Computed values

TaMoSi4C6 (No. 156); BLYP; average DOS within approximately ±0.4 eV of the Fermi level 0.332 states/eV per atom
CaCdCu4O6 (Pmm2); optB88-vdW; average DOS within approximately ±0.4 eV of the Fermi level 0.311 states/eV per atom; excess enthalpy over a mechanical mixture of Pmmn CaCu2O3 and Pmmn CdCu2O3 1.383 meV/atom
W2O2Cl3F3 (No. 6); DFT (LDA); average DOS within approximately ±0.4 eV of the Fermi level 0.618 states/eV per atom
NiPtPd8Bi2 (C2/m), at 4.5 GPa; DFT-r2SCAN; average DOS within approximately ±0.4 eV of the Fermi level 0.792 states/eV per atom
Mo2WRu3Ni6 (C2/m); DFT-r2SCAN; average DOS within approximately ±0.4 eV of the Fermi level 0.832 states/eV per atom
BaCoIrAs2 (F222); BLYP; average DOS within approximately ±0.4 eV of the Fermi level 0.687 states/eV per atom
Th2SiGeSe2 (Immm); DFT-HSE06; average DOS within approximately ±0.4 eV of the Fermi level 0.137 states/eV per atom; maximum phonon frequency at Γ (simulation cell) 308.9 cm-1
PtAg2Au (No. 123); DFT-HSE06; average DOS within approximately ±0.4 eV of the Fermi level 0.257 states/eV per atom; maximum phonon frequency at Γ (simulation cell) 179.2 cm-1
Pt4Pd6LiAu (No. 139); WC; average DOS within approximately ±0.4 eV of the Fermi level 1.274 states/eV per atom
InGa2AsNSb (P1); DFT-PBEsol (remark: doubtful: it relaxed to a cell whose proportions differ from the given one's by over 8%); average DOS within approximately ±0.4 eV of the Fermi level 0.077 states/eV per atom; excess enthalpy over a mechanical mixture of Cm InGa2As2Sb and Cm InGa2N2Sb 9.605 meV/atom
ZrMoS4 (No. 59), +3.6% uniaxial strain parallel to [100]; rVV10; average DOS within approximately ±0.4 eV of the Fermi level 0.627 states/eV per atom; strain energy 10.38 meV/atom; uniaxial stress (+ tensile, − compressive) 4.159 GPa
La4Al4SeS (No. 12); TPSS; average DOS within approximately ±0.4 eV of the Fermi level 0.419 states/eV per atom
NbMo (Imma); optB88-vdW; average DOS within approximately ±0.4 eV of the Fermi level 0.707 states/eV per atom
Hf4CoMg (P4/mmm); DFT-r2SCAN; average DOS within approximately ±0.4 eV of the Fermi level 0.608 states/eV per atom; DOS spin polarization near EF -2.53 %; maximum phonon frequency at Γ (simulation cell) 249.2 cm-1; largest local spin magnetic moment μ_spin 1.380 Bohr magnetons
Pd6In3Hf2Ga (No. 65); DFT (LDA); average DOS within approximately ±0.4 eV of the Fermi level 0.388 states/eV per atom
InAlGa2P2Bi2 (No. 38); optB86b-vdW; average DOS within approximately ±0.4 eV of the Fermi level 0.113 states/eV per atom